First-principles data

Mo2S3Se in Pmn21, N substituting for S (site 3 of 3), 1 in 12; PBE+D3(BJ); calculated gap between filled and empty levels 0.000 eV
Sb6SeTe8 in P1, neutral Sb vacancy (site 4 of 6), 30-atom cell; PBE+D3(BJ); calculated gap between filled and empty levels 0.000 eV
cadmium chromium sulfide in I41/amd, #141, Au replacing Cd (AuCd), substitution level 1/4; optB88-vdW; calculated gap between filled and empty levels 0.000 eV
Bi2Mg2Ca in P-3m1, #164, neutral native Bi interstitial (Bi_{i}), 30 atoms/cell; HSE06; calculated gap between filled and empty levels 0.000 eV
Ga4TeSe2S in P3m1, Ge substituting for Ga (site 2 of 4), 1 in 16; r²SCAN+D3(BJ) (remark: doubtful: the moment doesn't fit the electron count, so bands are partly filled on this k-mesh); calculated gap between filled and empty levels 0.000 eV
SnTiSSe3, Cl replacing S (ClS) in a sheet, substitution level 1/6; PBEsol; calculated gap between filled and empty levels 0.000 eV
K2NiAs2 in C2/c, Pd substituting for Ni, 1 in 6; PBE; calculated gap between filled and empty levels 0.145 eV
zirconium silicon sulfide in P4/nmm, #129, neutral native S interstitial (S_{i}), 24 atoms/cell; LAK; calculated gap between filled and empty levels 0.000 eV
Ga3Ru in P42/mnm, #136, Pb replacing Ga (PbGa) (3-fold site), 8.33% Pb doping; LDA; calculated gap between filled and empty levels 0.000 eV
SnTiS3Se in P3m1, #156; rVV10; calculated gap between filled and empty levels 0.029 eV
Cu2PdO4 in C2/c, #15; HSE03; calculated gap between filled and empty levels 0.085 eV
Ru15CoGe8Si8 in P1, #1; HSEsol; calculated gap between filled and empty levels 0.000 eV; largest spin moment on one atom 1.598 μB
Si in P-1, As substituting for Si (site 4 of 4), 1 in 32; PBEsol; calculated gap between filled and empty levels 0.000 eV
HfSn3O8 in C222, N substituting for O (site 3 of 3), 12.5% N; PBEsol; calculated gap between filled and empty levels 0.885 eV
Ru4GeSi3 in R3; PBE; calculated gap between filled and empty levels 0.179 eV
Y4P2S3 in P-6m2, #187; LDA (remark: doubtful: the k-points may have missed a band edge, or a crossing of bands); calculated gap between filled and empty levels 0.061 eV
tungsten disulfide, neutral W vacancy defect (VW) in a sheet, 36 atoms/cell; HSE06@PBE; calculated gap between filled and empty levels 0.978 eV
rock-salt strontium telluride, I replacing Te (ITe), substitution level 1/16; B3LYP; calculated gap between filled and empty levels 0.000 eV; net spin moment of the cell 1 μB; largest spin moment on one atom 0.014 μB
Sn15AlTe16 in Im-3m, #229; PBEsol; calculated gap between filled and empty levels 0.000 eV
ordered Cd0.5Zn0.5O in R3m, #160, Sn replacing Cd (SnCd), 14.3% Sn doping; r²SCAN; calculated gap between filled and empty levels 0.189 eV
CrMnO4 in P21/m, N substituting for O (next to 2 Cr and 1 Mn), 12.5% N; WC; calculated gap between filled and empty levels 0.000 eV
KAuCl4 in P21/c, neutral Cl vacancy (site 2 of 4), 24-atom cell; HSE06@PBE (remark: doubtful); calculated gap between filled and empty levels 1.855 eV; net spin moment of the cell 1 μB; largest spin moment on one atom 0.374 μB
layered lithium niobite, neutral Nb vacancy defect (VNb), 32 atoms/cell; HSE03 (remark: doubtful: the step to a band edge, which was taken from another method's bands, may not hold here); calculated gap between filled and empty levels 0.000 eV
SiGe in Pmma, under -1.2% of biaxial strain in the (100) plane ({110} on the underlying cubic axes); GFN1-xTB (tight binding); calculated gap between filled and empty levels 0.000 eV